Task: estimate the HSE06 result for the (100) surface of Rb3NiO2 [P42/mnm] (9.3 Å film).
Answer: net magnetic moment μ 0.2 Bohr magnetons per atom

Task: estimate the r2SCAN+rVV10 result for a neutral oxygen interstitial defect in LiAcSbH [No. 156] (32-atom cell, chemical potentials of the pure elements) (remark: doubtful: it includes the strain energy of another functional's geometry).
Answer: formation enthalpy -3.5 eV

Task: estimate the HSE03 result for substitutional palladium on the copper site (site 2 of 2) in Cu$_3$Al [No. 139] (16.7% Pd-doped).
Answer: DOS within ~0.4 eV of E$_F$ 0.265 states/eV per atom

Task: estimate the r2SCAN result for Ca$_2$ScAgTe$_4$ [No. 10].
Answer: hole conductivity effective mass (directional harmonic mean) 0.418 m₀, modulus of rigidity (Hill average) 23.52 GPa, E$_{VRH}$ 60.60 GPa, Poisson's ratio (Voigt–Reuss–Hill average) 0.288, longitudinal wave velocity of the polycrystalline aggregate 3.891 km/s and shear sound speed (polycrystalline) 2.123 km/s

Q: What does r2SCAN+SOC give for a (110)-oriented TiAgAl$_2$ surface [No. 99] (film 4.2 angstroms in thickness)?
A: The WF is 4.1 eV.

Q: What does LDA give for substitutional thallium on the cadmium site (site 3 of 4) in MgCd$_4$ZnTe$_6$ [No. 156] (on 1 of 12 sublattice sites) (remark: doubtful)?
A: The total spin magnetic moment of the cell is 0.332 μB and the maximum local spin moment is 0.052 μB.

Q: What does PET-OMat-S (machine-learned potential) give for the (110) surface of TiFeCuAl [F-43m] (8.3 Å film)?
A: The surface energy γ is 1.8 J m⁻².

Task: estimate the r2SCAN result for Co$_2$Pt$_2$Ni$_3$ [No. 12].
Answer: DOS within ~0.4 eV of E$_F$ 1.036 states/eV per atom, spin polarisation of the electronic states near the Fermi level -70.95 % and maximum local spin moment 1.992 μB

Q: What does r2SCAN give for Cu substituting for Co in Co2Al3 [I4/mmm] (1 in 10)?
A: The energy of substitution is 0.9 eV.

Q: What does HISS give for a film with its surfaces parallel to the (010) planes of Y$_2$PtGa$_2$ (thickness ≈ 8 Å, indices referred to the ordered cell, Pb substituted for the outermost Ga)?
A: The WF is 3.9 eV.

Q: What does r2SCAN give for a (100)-oriented ZrMnPt$_2$ surface [No. 139] (film 10.0 angstroms in thickness)?
A: The net magnetic moment μ is 1.0 Bohr magnetons per atom.

Task: estimate the PBEsol result for a (001)-oriented RhCu surface [No. 141] (film 11.1 angstroms in thickness).
Answer: WF 5.1 eV

Q: What does PBE0@PBE give for a (100)-oriented Sr$_2$HfSnO$_6$ surface [No. 87] (film 8.5 angstroms in thickness)?
A: The ionization potential is 7.7 eV.

Task: estimate the PBEsol result for hexagonal germanium dioxide.
Answer: E$_f$ -1.6 eV atom⁻¹
Experimentally, GeO2 (P3121) has a formation enthalpy of -551 kJ/mol (hexagonal, 298 K).

Q: What does GAM give for a (001)-oriented Ba$_2$Cu$_4$Zn$_5$ surface [No. 12] (film 12.4 angstroms in thickness)?
A: The WF is 3.0 eV.

Task: estimate the BEEF-vdW result for the (001) surface of Nb6Mo5Cu [Immm] (20.2 Å film).
Answer: DOS within ~0.2 eV of E$_F$ 0.835 states/eV per atom

Task: estimate the HSE06 result for the (010) surface of Y6CSe3S2 [C2/m] (5.8 Å film).
Answer: DOS within ~0.2 eV of E$_F$ 0.412 states/eV per atom

Task: estimate the HSE06 result for substitutional oxygen on the nitrogen site (next to 6 Mo) in NbMo$_2$CrN$_4$ [No. 156] (on 1 of 16 sublattice sites) (remark: doubtful: the cells may differ in a second way, such as a distortion that only some of them made, so their differences needn't come from the stated change).
Answer: DOS within ~0.4 eV of E$_F$ 0.366 states/eV per atom

Task: estimate the PET-OMAD-S (machine-learned potential) result for a (100)-oriented La$_3$Zn$_2$Ga surface [No. 65] (film 5.2 angstroms in thickness).
Answer: surface energy γ 0.8 J m⁻²

Task: estimate the LDA result for a free-standing 2D crystal of SbTeBr [No. 156] (2-layer).
Answer: average electron effective mass 0.20 m₀

Q: What does HSEsol give for substitutional silver on the sodium site in NaBaGaF$_6$ [No. 149] (on 1 of 6 sublattice sites)?
A: The calculated largest gap near E$_F$ is 5.516 eV and the calculated HOMO-LUMO gap is 5.516 eV.

Q: What does HSE06 give for the (100) surface of Mg3Hg2Se5 [I-4m2] (6.4 Å film)?
A: The ionization potential is 5.7 eV.

Q: What does HISS give for a (001)-oriented ScZrGe surface [No. 129] (film 15.0 angstroms in thickness)?
A: The calculated electronic band gap is 0.0 eV.

Q: What does LDA give for MgZnSn [No. 36] (remark: doubtful)?
A: The DOS within ~0.4 eV of E$_F$ is 0.268 states/eV per atom.

Q: What does PET-OMat-S (machine-learned potential) give for substitutional gold on the palladium site in MnFe$_5$PtPd [No. 38] (on 1 of 4 sublattice sites) (remark: doubtful: it relaxed to a cell whose proportions differ from the given one's by over 8%)?
A: The energy of substitution is 0.4 eV.

Q: What does BEEF-vdW give for Rb2VCl3F [Immm] (remark: not the ground state; doubtful: it includes the strain energy of another functional's geometry)?
A: The E$_f$ is -2.0 eV atom⁻¹.

Q: What does PBEsol give for Tl$_3$SeF [No. 11]?
A: The lowest optical phonon frequency at Γ (imaginary shown as negative) is 12.65 1/cm.

Task: estimate the HSE06 result for the (100) surface of AuCu3In [Imma] (8.2 Å film).
Answer: DOS within ~0.2 eV of E$_F$ 0.257 states/eV per atom

Task: estimate the HSE06 result for the (010) surface of InGa3PSb3 [P1] (8.5 Å film).
Answer: calculated minimum direct band gap 1.642 eV

Q: What does SevenNet-l3i5 (machine-learned potential) give for ScAsO4 [P21/c]?
A: The volume per atom is 11 Å³ per atom.

Q: What does optPBE-vdW give for a (100)-oriented Au$_2$Cu surface [No. 62] (film 8.3 angstroms in thickness)?
A: The calculated electronic band gap is 0.0 eV.

Task: estimate the HSE06 result for a Li_Na center in YNaP₂O₇ [P2₁] (1 of 4 replaced) (remark: doubtful: the cell isn't fully relaxed).
Answer: calculated largest gap near E$_F$ 6.998 eV and calculated HOMO-LUMO gap 6.998 eV